Computed values

transition-state theory on r²SCAN+rVV10 run on single Na adatom on H/Ru(0001) (θ_H = 1 ML in fcc hollows) (remark: this method missed its lab check on barriers) finished: rate constant k_hop(25 °C) per path, easiest direction = 4.9e+10 s⁻¹, rate constant k_hop(100 °C) per path, easiest direction = 1.2e+11 s⁻¹
LAK on r²SCAN geometries run on hafnium-doped α-Ga₂O₃ (R-3c), 6.25% Ga-site substitution, 2.6×10²¹ cm⁻³, periodic array of neutral dopants, at the undoped r2SCAN lattice, no spin-orbit coupling (remark: not checked against measurements) finished: calculated E_g (undoped host) = 3.833 eV
LAK on r²SCAN geometries run on germanium-doped InSb (F-43m) with a dopant concentration of 2.3×10²⁰ atoms/cm³ (1.56% of the indium replaced), periodic array of neutral dopants, at the undoped r2SCAN+rVV10 lattice, no spin-orbit coupling (remark: not checked against measurements; its carriers are neither clearly free nor bound; the conduction band edge is ill-defined) finished: shift of the lowest split CBM level upon doping = -0.163 eV, spectral weight (split conduction band edge, lowest level) = 74 %, ΔE_C on doping, 2nd-lowest sublevel of the split edge = 0.291 eV, Bloch spectral weight of the next-to-lowest level of the split CB edge = 23 %
PBEsol run on α-cristobalite SiO₂(101) with a single-silanol density of 4.9 nm⁻², band of the Si-O stretch of OH bonded to Si (one mode per cell) at the reacting site after the step O-H* + Ru(EtCp)(dmpd) → O-Ru(EtCp)* + Hdmpd (dmpd = 2,4-dimethylpentadienyl), 1.6 nm² cell (remark: such values missed their lab check in r2SCAN+rVV10; the product may have lower forms) finished: harmonic frequency ω = 903 cm⁻¹
rev-vdW-DF2 run on the reaction Co(iPr-dad)2(g) + SiH3N(CH3)2(g) → CoSi(s) + iPr-dad(g) + CH3CH(CH3)NCCHNC(CH3)CH3(g) + CH3NCH2(g) + 3 H2(g), iPr-dad: 1,4-diisopropyl-1,4-diazabutadiene (remark: this method missed its lab check, putting depositions too far uphill) finished: electronic energy of reaction = 2.21 eV, ΔG_rxn (200 °C, each gas at 1 bar) = -1.14 eV, ΔG_rxn (300 °C, each gas at 1 bar) = -1.73 eV, ΔG_rxn (400 °C, each gas at 1 bar) = -2.32 eV
HSE06-D3(BJ)//r²SCAN+rVV10 run on bare a-HfO₂ slab, ligand transfer O* + SOCl2 → O-SOCl* + Cl*, which hands Cl to a top Hf atom (originally bonded to 5 O), 1.19 nm² cell (remark: not checked against measurements; one patch of a glass that a learned potential made; other bonds change too) finished: ΔE_rxn (separated reactants → product) = -3.81 eV
PBEsol on HSE06 geometries run on HZO (HfZrO₄) in Pc, monoclinic, Sr_Hf-W_Hf, polar orthorhombic phase, Hf and Zr in alternate (001) planes, charge -2, spin 1, about C1 symmetry, nucleus: Sr with 8 O at 2.26 to 3.02 Å, part of the defect, 3.71 Å from the atom with the most spin (remark: the isotropic part lacks core polarization) finished: a_iso(⁸⁷Sr) = -0.25 MHz, axial hyperfine constant b(⁸⁷Sr) (with A∥ = a + 2b) = -0.16 MHz
HSE06-D3(BJ) on r²SCAN+rVV10 geometries run on one H atom on free-standing monolayer h-BN with a six-atom hole (one ring) whose 6 rim atoms each carry one H, at the transition state for passing through (remark: a lower path may be missing; changing places with one of the sheet's atoms may be far easier; changing places with one of the sheet's atoms is probably far easier) finished: net spin magnetic moment μ_s = 1 Bohr magnetons, calculated E_LUMO − E_HOMO at Γ (72 sheet atoms per periodic cell) = 3.79 eV
transition-state theory on RPBE with PBEsol's prefactor run on isolated Pt atom adsorbed at the B-type ledge of Ti(0001) (triangular microfacet geometry) (remark: the same calculation in r2SCAN+rVV10 missed its lab check on barriers) finished: single-path rate of adatom descent at the step via the hopping mechanism at 25 °C = 7.4e-10 s⁻¹, single-path rate of adatom descent at the step via the hopping mechanism at 100 °C = 1.5e-05 s⁻¹, single-path rate of adatom descent at the step via the hopping mechanism at 250 °C = 1.2 s⁻¹, single-path rate of adatom descent at the step via the hopping mechanism at 400 °C = 640 s⁻¹
PBEsol on r²SCAN geometries run on isolated Ni atom dissolved interstitially in an amorphous Si-rich SiN:H dielectric (H atomic fraction 13%), charge +2, Fermi level at mid-gap, mean over cells' lowest sites (remark: not checked against measurements; the glass is a bond-switching model; the glass settled further in some cells) finished: E_sol (ref. bulk Ni) = 2.68 eV, insertion energy relative to an isolated Ni atom = -2.78 eV
PBEsol + Landauer transport run on the (22-41) twin boundary in WC-type TaN (remark: the same calculation in r2SCAN missed its lab check on pure metals' clean boundaries; sensitive to the cell, as the crystal has few channels) finished: specific resistance = 59.1 fΩ m², average probability of electron reflection = 72.6 %, Landauer conductance per unit area = 0.01227 ×10¹⁵ S/m²
LDA run on rutile TiO₂ with 1 Ti replaced by Gd and 1 by Ta in a supercell of 16 formula units, lowest arrangement found, stress-free, space group Cm, the ideal rutile cell's axes a ≤ b (remark: the same calculation in PBEsol on the r2SCAN+rVV10 structure missed its lab check; the rutile cell can't hold a distortion that may lower it) finished: a-axis high-frequency permittivity ε_∞ = 7.06, b-axis optical permittivity = 7.06, clamped-ion dielectric constant in the c direction = 8.26